DFT results

| formula | case | method | remark | result |
|---|---|---|---|---|
| (OH + H)/Ge(100)-(2×1) (one pair per dimer, all OH on one side of the row) | Cl atom (bonded to Ge of the surface; accepting an H bond from O) of reacted ZrCl4 (split into Cl3HOZr (with OH from the slab, on O) and Cl (on Ge)), adsorbed at a surface density of 0.78 × 10¹⁴ per cm² | HSE06 ΔSCF on r2SCAN+rVV10 geometries | not checked against measurements; other products may be lower | core-level Cl 2p3/2 binding-energy shift (relative to Cl bonded to Zr in gaseous ZrCl4) -2.59 eV |
| pristine platinum (111) substrate | Cl atom (bonded to 3 Pt of the surface) of reacted Si2Cl6 (split into Cl3Si (on Pt), Cl2Si (on Pt) and Cl (on Pt)), adsorbed at a surface density of 0.94 × 10¹⁴ per cm² | RPBE ΔSCF on r2SCAN+rVV10 geometries | not checked against measurements; other products may be lower | core-level Cl 2p3/2 binding-energy shift (relative to Cl bonded to Si in gaseous Si2Cl6, after adding the adsorbate-free surface's work function) -2.39 eV |
| amorphous HfO2 with 6.7 OH per nm² | Cl atom (bonded to S; accepting an H bond from O; one of 2 alike) of intact adsorbed SOCl2, coverage 0.84 per nm² | PBEsol ΔSCF on r2SCAN+rVV10 geometries | not checked against measurements; one small patch, and a learned potential made the glass; at best metastable, as a reacted form is lower; less sure, as electrons probably drifted into a level that the hole pulls down | core-level Cl 2p3/2 binding-energy shift (relative to Cl bonded to S in gaseous SOCl2) -2.04 eV |
| bare Si$_{0.5}$Ge$_{0.5}$(100) slab with surface dimers buckled in a p(2 × 2) pattern | Cl atom (in Cl5Si2; bonded to Si; Cl-Si 2.07 Å; one of 4 alike) of reacted Si2Cl6 (split into Cl5Si2 (on Ge) and Cl (on Si)), adsorbed at a surface density of 0.82 × 10¹⁴ per cm² | r2SCAN ΔSCF on r2SCAN+rVV10 geometries | not checked against measurements; one random arrangement of the alloy; other products may be lower | core-level Cl 2p3/2 binding-energy shift (relative to Cl bonded to Si in gaseous Si2Cl6) -1.71 eV; initial-state part of the Cl 2p3/2 shift (relative to Cl bonded to Si in gaseous Si2Cl6) 0.07 eV; final-state (screening) part of the Cl 2p3/2 shift (relative to Cl bonded to Si in gaseous Si2Cl6) -1.78 eV |
| bare TiSi$_2$ (001) substrate (C54 phase) | Cl atom (bonded to P; one of 3 alike) of intact adsorbed PCl3, adsorbed at a surface density of 0.64 × 10¹⁴ per cm² | r2SCAN ΔSCF on r2SCAN+rVV10 geometries | not checked against measurements; the thin slab distorts; the surface is metastable, as it has a lower form; at best metastable, as a reacted form is lower | core-level Cl 2p3/2 binding-energy shift (relative to Cl bonded to P in gaseous PCl3, after adding the adsorbate-free surface's work function) -3.36 eV; initial-state part of the Cl 2p3/2 shift (relative to Cl bonded to P in gaseous PCl3, after adding the adsorbate-free surface's work function) -0.66 eV; final-state (screening) part of the Cl 2p3/2 shift (relative to Cl bonded to P in gaseous PCl3, after adding the adsorbate-free surface's work function) -2.70 eV |
| AlN (10$\bar{1}$0) face with all top aluminum sites singly occupied by NH$_2$ and all top nitrogen sites singly occupied by hydrogen | Cl atom (bonded to Zr; one of 4 alike) of intact adsorbed ZrCl4, adsorbed at a surface density of 1.08 × 10¹⁴ per cm² | HSE06 ΔSCF on r2SCAN+rVV10 geometries | not checked against measurements | core-level Cl 2p3/2 binding-energy shift (relative to Cl bonded to Zr in gaseous ZrCl4) -3.54 eV |
| low-cristobalite SiO$_2$ (101) facet terminated by single silanols at 4.9/nm² | Cl atom (bonded to W; accepting an H bond from O; one of 2 alike) of intact adsorbed WCl5, adsorbed at a surface density of 0.61 × 10¹⁴ per cm² | r2SCAN ΔSCF on r2SCAN+rVV10 geometries | not checked against measurements | core-level Cl 2p3/2 binding-energy shift (relative to Cl bonded to H in gaseous HCl) -3.00 eV; initial-state part of the Cl 2p3/2 shift (relative to Cl bonded to H in gaseous HCl) -0.48 eV; final-state (screening) part of the Cl 2p3/2 shift (relative to Cl bonded to H in gaseous HCl) -2.52 eV |
| ZrO$_2$($\bar{1}$11) (monoclinic, hydroxylated, bridging OH at 4.5 nm⁻²) | Cl atom (bonded to Cl, and to Zr of the surface; accepting an H bond from O) of intact adsorbed Cl2, adsorbed at a surface density of 0.75 × 10¹⁴ per cm² | PBEsol ΔSCF on r2SCAN+rVV10 geometries | not checked against measurements; at best metastable, as a reacted form is lower; a bond of the surface opens; less sure, as electrons probably drifted into a level that the hole pulls down | core-level Cl 2p3/2 binding-energy shift (relative to Cl bonded to Cl in gaseous Cl2) -4.42 eV |
| pristine iridium (111) substrate | Cl atom (bonded to W) of intact adsorbed WCl5, adsorbed at a surface density of 0.98 × 10¹⁴ per cm² | r2SCAN ΔSCF on r2SCAN+rVV10 geometries | not checked against measurements; a charge-transfer final state, so the main line may lie higher | core-level Cl 2p3/2 binding-energy shift (relative to Cl bonded to H in gaseous HCl, after adding the adsorbate-free surface's work function) -4.27 eV; final-state (screening) part of the Cl 2p3/2 shift (relative to Cl bonded to H in gaseous HCl, after adding the adsorbate-free surface's work function) -3.84 eV |
| bare TiN(100) | Cl atom (bonded to Ti of the surface; one of 2 alike) of reacted WCl6 (split into Cl4W (on N and Ti) and 2 × Cl (on Ti)), coverage 0.86 per nm² | r2SCAN ΔSCF on r2SCAN+rVV10 geometries | not checked against measurements; other products may be lower | core-level Cl 2p3/2 binding-energy shift (relative to Cl bonded to W in gaseous WCl6, after adding the adsorbate-free surface's work function) -5.18 eV; initial-state part of the Cl 2p3/2 shift (relative to Cl bonded to W in gaseous WCl6, after adding the adsorbate-free surface's work function) -3.55 eV; final-state (screening) part of the Cl 2p3/2 shift (relative to Cl bonded to W in gaseous WCl6, after adding the adsorbate-free surface's work function) -1.63 eV |